Computed values

According to SevenNet-0 (machine-learned potential), alpha-quartz SiO2 in P3221 has an energy relative to the P41212 structure of 7.55 meV/atom.